Computed values

Calculations on the (10-11) surface of Sr3EuRhO6 (space group R-3c) (ending in O over SrEu and, on the other side, ending in Sr over O) with r2SCAN yield an averaged surface energy E_surf of 1.29 J m⁻² and an average tensile surface stress (τ_11 + τ_22)/2 of 0.5 N/m. Calculations on the (101) surface of K2NiF4-type Ba2RuO4 (space group I4/mmm) (ending in O over Ba and, on the other side, ending in Ba over O) with r2SCAN yield an averaged surface energy E_surf of 1.12 J m⁻² and an average tensile surface stress (τ_11 + τ_22)/2 of 1.8 N/m. Calculations on the (102) face of Zr5Pd9P7 (space group Amm2, No. 38) (terminated by PdP over 2 P and, on the other side, terminated by Pd2P4 over 2 Zr) with r2SCAN yield an averaged surface energy E_surf of 1.28 J m⁻² and an average tensile surface stress (τ_11 + τ_22)/2 of 2.4 N/m. Calculations on the (001) surface of LiSr2Si3 (space group Fddd) (ending in LiSi3 over 2 Sr and, on the other side, ending in 2 Sr over LiSi3) with r2SCAN yield an averaged surface energy E_surf of 1.00 J m⁻² and an average tensile surface stress (τ_11 + τ_22)/2 of -0.1 N/m. With r2SCAN, we obtain for the (001) face of double perovskite La2ZnIrO6 (terminated by La2O2 over 2 O and, on the other side, terminated by 2 O over ZnIr) an averaged surface energy E_surf of 1.45 J m⁻² and an average tensile surface stress (τ_11 + τ_22)/2 of 1.6 N/m. With r2SCAN, we obtain for the (211) face of Ca3N2 (space group Ia-3, No. 206) (terminated by Ca2N2 over CaN and, on the other side, terminated by CaN over 3 Ca) an averaged surface energy E_surf of 1.11 J m⁻² and an average tensile surface stress (τ_11 + τ_22)/2 of 0.1 N/m. With r2SCAN, we obtain for the (110) surface of Hf6Rh7Al16 (space group Fm-3m) (ending in half a plane of Al over 2 Hf and, on the other side, ending in half a plane of Al over Hf2Rh3Al8) an averaged surface energy E_surf of 2.04 J m⁻² and an average tensile surface stress (τ_11 + τ_22)/2 of 2.2 N/m. Calculations on the (021) face of AuTaTe5 (space group Cmcm, No. 63) (terminated by Te over Te, Au and Te and, on the other side, terminated by Te over Te, Ta and Te) with r²SCAN+rVV10 yield an averaged surface energy E_surf of 0.33 J m⁻² and an average tensile surface stress (τ_11 + τ_22)/2 of 0.2 N/m. Calculations on the (0001) surface of CaCu5-type YFe5 (space group P6/mmm) (ending in 3 Fe over YFe2 and, on the other side, ending in YFe2 over 3 Fe) with r2SCAN yield an averaged surface energy E_surf of 2.09 J m⁻² and an average tensile surface stress (τ_11 + τ_22)/2 of 0.7 N/m. With r²SCAN+U, we obtain for the (10-10) face of SrMoAsO6 (space group P312, No. 149) (terminated by 2 O over Sr and, on the other side, terminated by As over 2 O) an averaged surface energy E_surf of 0.43 J m⁻², an energy of the lowest unoccupied surface state below the CBM of 0.14 eV and an average tensile surface stress (τ_11 + τ_22)/2 of -0.1 N/m. With r2SCAN, we obtain for the (0001) face of Nb3AsP6O24 (space group R3, No. 146) (terminated by As over 3 O and, on the other side, terminated by Nb over 3 O) an averaged surface energy E_surf of 1.16 J m⁻² and an average tensile surface stress (τ_11 + τ_22)/2 of 0.1 N/m. With r2SCAN, we obtain for the (100) face of Y2MgFeC (space group P4/mmm, No. 123) (terminated by YMg over YFeC and, on the other side, terminated by YFeC over YMg) an averaged surface energy E_surf of 1.07 J m⁻² and an average tensile surface stress (τ_11 + τ_22)/2 of 1.4 N/m. With r2SCAN, we obtain for the (100) surface of Be4Te3Se (space group P-4m2) (ending in Be2TeSe over Be2Te2 and, on the other side, ending in Be2Te2 over Be2TeSe) an averaged surface energy E_surf of 0.43 J m⁻², an energy of the lowest unoccupied surface state below the CBM of 0.22 eV and an average tensile surface stress (τ_11 + τ_22)/2 of 0.3 N/m. Calculations on the (110) face of cubic Laves phase HfCr2 (terminated by half a layer of Cr over HfCr) with r2SCAN yield an averaged surface energy E_surf of 2.24 J m⁻² and an average tensile surface stress (τ_11 + τ_22)/2 of 0.0 N/m. Calculations on the (0001) face of YRh3B2 (space group P6/mmm, No. 191) (terminated by 3 Rh over YB2 and, on the other side, terminated by YB2 over 3 Rh) with r2SCAN yield an averaged surface energy E_surf of 2.18 J m⁻² and an average tensile surface stress (τ_11 + τ_22)/2 of 1.9 N/m. Calculations on the (110) surface of Ca2Al2O5 (space group Ima2) (ending in half a plane of Al over CaO) with r2SCAN yield an averaged surface energy E_surf of 1.50 J m⁻², an energy of the lowest unoccupied surface state below the CBM of 1.49 eV and an average tensile surface stress (τ_11 + τ_22)/2 of -0.7 N/m.